Formula & Symmetry & Case & Functional & Remark & Result \\
\hline
Sr8AuP5 & I-4 & neutral P vacancy (site 1 of 2), 28-atom cell & MS1 & - & net spin magnetisation per cell 0.999 μ_B; maximum atom-resolved spin moment 0.032 μ_B \\
Ba$_{2}$O$_{6}$SrW & C2/m & P dopant on an O site (5-fold site), site fraction 1/24 & DFT-PBEsol & - & net spin magnetisation per cell 1 μ_B; maximum atom-resolved spin moment 0.453 μ_B \\
AlGa$_{5}$InSb$_{7}$ & Cm & neutral Ga vacancy (site 5 of 5), 42-site supercell & DFT-PBEsol & doubtful: the moment doesn't fit the electron count, so bands are partly filled on this k-mesh & net spin magnetisation per cell 0.569 μ_B; maximum atom-resolved spin moment 0.057 μ_B \\
2H-WTe2 & P63/mmc & As substituting for W, 1 in 8 & DFT (LDA) & doubtful & net spin magnetisation per cell 0.192 μ_B; maximum atom-resolved spin moment 0.035 μ_B \\
Cu$_{2}$I$_{4}$Zn & I$\bar{4}$2m & Cd dopant on a Cu site, site fraction 1/10 & DFT-PBEsol & doubtful: the moment doesn't fit the electron count, so bands are partly filled on this k-mesh & net spin magnetisation per cell 0.750 μ_B; maximum atom-resolved spin moment 0.262 μ_B \\
Mg$_{2}$O$_{4}$Zr & I4$_{1}$/amd & Na dopant on a Mg site, site fraction 1/8 & DFT (LDA) & - & net spin magnetisation per cell 0.971 μ_B; maximum atom-resolved spin moment 0.135 μ_B \\
FePd$_{8}$ & I4/mmm & neutral Pd vacancy (next to 1 Fe and 11 Pd), 27-site supercell & DFT-PBEsol & doubtful & net spin magnetisation per cell 15.42 μ_B \\
Cd$_{2}$OS & I$\bar{4}$2d & P dopant on a S site, doped with 25% phosphorus & mBJ & - & net spin magnetisation per cell 1 μ_B; maximum atom-resolved spin moment 0.341 μ_B \\
HInK & R$\bar{3}$m & neutral In vacancy, 24-site supercell & DFT-PBEsol & doubtful: the moment doesn't fit the electron count, so bands are partly filled on this k-mesh & net spin magnetisation per cell 0.778 μ_B; maximum atom-resolved spin moment 0.051 μ_B \\
O$_{8}$SiTi$_{2}$Zr & Cmmm & neutral O vacancy (next to 1 Si and 2 Ti), 48-site supercell & DFT-r2SCAN & - & net spin magnetisation per cell 0.000 μ_B \\
chalcopyrite AgGaS2 & I-42d & Pt substituting for Ag, 12.5% Pt & DFT-r2SCAN & - & net spin magnetisation per cell 0.998 μ_B; maximum atom-resolved spin moment 0.534 μ_B \\
tusionite (B$_{2}$MnO$_{6}$Sn) & - & neutral antisite Sn on the Mn sublattice, 40-site supercell & DFT-PBEsol & - & net spin magnetisation per cell 15 μ_B; maximum atom-resolved spin moment 4.332 μ_B \\
Br$_{5}$Fr$_{2}$Na$_{3}$ & C2/m & neutral H interstitial, 30-site supercell & DFT (LDA) & - & net spin magnetisation per cell 1 μ_B \\
As$_{3}$Ga$_{7}$P$_{2}$Sb$_{2}$ & P1 & neutral As vacancy (site 3 of 3), 28-site supercell & DFT (LDA) & doubtful & net spin magnetisation per cell 0.250 μ_B; maximum atom-resolved spin moment 0.053 μ_B \\
As$_{4}$Cd$_{2}$Ge & Pnma & Mn dopant on an As site (4-fold site), site fraction 1/16 & DFT-PBEsol & doubtful: the moment doesn't fit the electron count, so bands are partly filled on this k-mesh & net spin magnetisation per cell 4.444 μ_B; maximum atom-resolved spin moment 3.582 μ_B \\
nickel orthosilicate & Fd$\bar{3}$m & C dopant on an O site, doped with 3.12% carbon & DFT-r2SCAN & - & net spin magnetisation per cell 30 μ_B; maximum atom-resolved spin moment 1.685 μ_B \\
BrCl$_{2}$OTa & C2/m & neutral Br vacancy, 30-site supercell & r²SCAN+rVV10 & - & net spin magnetisation per cell 1 μ_B; maximum atom-resolved spin moment 0.197 μ_B \\
ordered BaSe$_{0.25}$Te$_{0.75}$ & Pmmm & As dopant on a Te site (site 2 of 2), site fraction 1/12 & TM & - & net spin magnetisation per cell 1 μ_B; maximum atom-resolved spin moment 0.311 μ_B \\
breyite (CaSiO3) & P-1 & In substituting for Ca (site 3 of 3), 1 in 6 & DFT (LDA) & - & net spin magnetisation per cell 0.944 μ_B; maximum atom-resolved spin moment 0.383 μ_B \\
InLaSr$_{2}$Te$_{4}$ & P2/m & neutral antisite La on the Sr sublattice (site 1 of 2), 32-site supercell & DFT-r2SCAN & doubtful & net spin magnetisation per cell 0.332 μ_B; maximum atom-resolved spin moment 0.031 μ_B \\
scheelite strontium tungstate & I4$_{1}$/a & Hf dopant on a W site, doped with 12.5% hafnium & r²SCAN+rVV10 & - & net spin magnetisation per cell 2 μ_B; maximum atom-resolved spin moment 0.403 μ_B \\
zinc-blende Si$_{0.5}$Ge$_{0.5}$ & - & Zn dopant on a Si site, site fraction 1/27 & r²SCAN+rVV10 & doubtful: the moment doesn't fit the electron count, so bands are partly filled on this k-mesh & net spin magnetisation per cell 0.750 μ_B; maximum atom-resolved spin moment 0.055 μ_B \\
Bi$_{2}$O$_{4}$Sr & C2/m & Pd dopant on a Bi site (site 2 of 2), doped with 25% palladium & DFT (LDA) & doubtful: the moment doesn't fit the electron count, so bands are partly filled on this k-mesh & net spin magnetisation per cell 0.800 μ_B; maximum atom-resolved spin moment 0.300 μ_B \\
BaCoOS & P2$_{1}$/m & As dopant on a S site, site fraction 1/8 & BEEF-vdW & - & net spin magnetisation per cell 0.999 μ_B; maximum atom-resolved spin moment 2.169 μ_B \\